Computed values

Compound; Space group; Case; Method; Remark; Result; experiment
IrAgCd4In2; R3m; -; DFT-PBEsol; -; density of states within about 0.2 eV of the Fermi level 0.356 states/eV per atom; -
IrPtO4; Cmmm; -; vdW-DF; -; density of states within about 0.2 eV of the Fermi level 0.754 states/eV per atom; -
NiV2; Fm-3m; -; DFT-PBE; -; density of states within about 0.2 eV of the Fermi level 1.790 states/eV per atom; -
NbMoN2; P-3m1; -2% biaxial strain in the (0001) plane; DFT-r2SCAN; -; "density of states within about 0.2 eV of the Fermi level 0.380 states/eV per atom; mean Fermi velocity 6.264 10⁵ m/s; energy relative to the unstrained cell 18.87 meV/atom; mean in-plane stress, positive in tension -14.85 GPa"; -
PdCu3; Pmmm; -; DFT-PBE; -; "density of states within about 0.2 eV of the Fermi level 0.312 states/eV per atom; mean Fermi velocity 7.777 10⁵ m/s"; -
BiVSe4; P-6m2; (0001)-plane biaxial strain: +1.5%; PBE+D3(BJ); -; "density of states within about 0.2 eV of the Fermi level 0.555 states/eV per atom; spin polarisation near the Fermi level 4.92 %; largest spin moment on one atom 1.017 μB; energy relative to the unstrained cell 2.755 meV/atom; mean in-plane stress, positive in tension 1.192 GPa"; -
NiRhCo2; P3m1; -; DFT-PBEsol; doubtful; density of states within about 0.2 eV of the Fermi level 1.151 states/eV per atom; -
Ti2W3; Fmmm; -; PBE+D3(BJ); -; density of states within about 0.2 eV of the Fermi level 1.106 states/eV per atom; -
Pd2SiGe; P2_1; -1% uniaxial strain parallel to [010]; DFT-PBE; -; "density of states within about 0.2 eV of the Fermi level 0.307 states/eV per atom; energy relative to the unstrained cell 0.620 meV/atom; uniaxial stress, positive in tension -1.340 GPa"; -
TaW3Mo2; Amm2; [100], [001] shear strain component = +2.25%; DFT-PBEsol; -; "density of states within about 0.2 eV of the Fermi level 0.442 states/eV per atom; energy relative to the unstrained cell 3.176 meV/atom; shear stress 2.877 GPa"; -
GaAl2N2As; Imm2; -; DFT-r2SCAN; -; density of states within about 0.2 eV of the Fermi level 0.052 states/eV per atom; -
RuRh; R-3m; -; PW91; -; "density of states within about 0.2 eV of the Fermi level 1.073 states/eV per atom; mean Fermi velocity 5.499 10⁵ m/s"; -
beta-tin Si; I4_1/amd; -; DFT-PBEsol; -; "density of states within about 0.2 eV of the Fermi level 0.353 states/eV per atom; mean Fermi velocity 12.71 10⁵ m/s; shear modulus (Hill average) 50.82 GPa; Young's modulus (Hill average) 133.0 GPa; energy relative to the Cmcm structure 94.55 meV/atom; Poisson's ratio (Hill average) 0.308"; Si (Fd-3m): shear modulus 64.1 GPa, Young's modulus 161 GPa (polycrystal), Poisson's ratio 0.23 (substrate)
MoP; P6_3/mmc; (10-10)-plane biaxial strain: +3%; DFT (LDA); -; density of states within about 0.2 eV of the Fermi level 0.452 states/eV per atom; -
hexagonal close-packed Zn; -; -; vdW-DF-C09; -; "density of states within about 0.2 eV of the Fermi level 0.169 states/eV per atom; mean Fermi velocity 14.19 10⁵ m/s"; -
WAl2; Fm-3m; -; PW91; -; "density of states within about 0.2 eV of the Fermi level 1.154 states/eV per atom; mean Fermi velocity 3.768 10⁵ m/s"; -
Al2GaNAs2; Immm; pressurized to 2 GPa; DFT-PBEsol; -; density of states within about 0.2 eV of the Fermi level 0.224 states/eV per atom; -
SnPtSe4; P-3m1; +1.5% strain along the [11-20] axis, no transverse cell relaxation; PBE+D3(BJ); -; "density of states within about 0.2 eV of the Fermi level 0.173 states/eV per atom; energy relative to the unstrained cell 2.079 meV/atom; uniaxial stress, positive in tension 1.961 GPa"; -
1T-TaSe2; -; (0001)-plane biaxial strain: -1%; optB88-vdW; -; "density of states within about 0.2 eV of the Fermi level 0.555 states/eV per atom; mean Fermi velocity 4.861 10⁵ m/s; energy relative to the unstrained cell 1.791 meV/atom; mean in-plane stress, positive in tension -1.467 GPa"; -
Ti3VSi4; Pmmm; +2.4% uniaxial strain along [100], other dimensions held; DFT-PBEsol; -; "density of states within about 0.2 eV of the Fermi level 0.668 states/eV per atom; uniaxial stress, positive in tension 5.293 GPa"; -
CoNiCu; Fmm2; -; DFT (LDA); -; "density of states within about 0.2 eV of the Fermi level 1.333 states/eV per atom; mean Fermi velocity 2.412 10⁵ m/s; spin polarisation near the Fermi level -72.32 %; largest spin moment on one atom 1.635 μB"; -
Ag2Cu3InSn2; Pm; pressurized to 4.5 GPa; r2SCAN+D3(BJ); -; density of states within about 0.2 eV of the Fermi level 0.317 states/eV per atom; -
Cd4Te3Se; Pm-3m; -; DFT-PBE; -; density of states within about 0.2 eV of the Fermi level 0.392 states/eV per atom; -
CuCo2InO4; C2/m; +2% biaxial strain in the (001) plane, other dimensions held; DFT-PBEsol; -; "density of states within about 0.2 eV of the Fermi level 0.476 states/eV per atom; mean in-plane stress, positive in tension 6.891 GPa"; -
CdSiNCl; P3m1; -; LAK; -; density of states within about 0.2 eV of the Fermi level 0.259 states/eV per atom; -
WTi2; I4/mmm; (001)-plane biaxial strain: +1.5%; DFT-PBEsol; -; "density of states within about 0.2 eV of the Fermi level 1.760 states/eV per atom; mean Fermi velocity 2.569 10⁵ m/s; energy relative to the unstrained cell 4.141 meV/atom; mean in-plane stress, positive in tension 2.793 GPa"; -
ZrTiN2; P-6m2; (0001)-plane biaxial strain: +1.5%; DFT (LDA); -; "density of states within about 0.2 eV of the Fermi level 0.248 states/eV per atom; energy relative to the unstrained cell 9.010 meV/atom; mean in-plane stress, positive in tension 9.422 GPa"; -
Ge5SiC2; R3m; +2% biaxial strain in the (0001) plane, other dimensions held; DFT-PBE; doubtful; density of states within about 0.2 eV of the Fermi level 0.059 states/eV per atom; -
CsBa; C2/m; +0.5% uniaxial strain parallel to [010]; DFT-PBEsol; -; "density of states within about 0.2 eV of the Fermi level 1.445 states/eV per atom; energy relative to the unstrained cell 0.006 meV/atom; uniaxial stress, positive in tension 0.023 GPa"; -
YNi2B2C; I4/mmm; -; DFT-PBEsol; doubtful; density of states within about 0.2 eV of the Fermi level 0.469 states/eV per atom; -
Rh2NiCu; Cm; +0.75% uniaxial strain along [100]; DFT-r2SCAN; -; "density of states within about 0.2 eV of the Fermi level 1.359 states/eV per atom; mean Fermi velocity 2.183 10⁵ m/s"; -
NbW; P4/nmm; -; PW91; -; density of states within about 0.2 eV of the Fermi level 0.637 states/eV per atom; -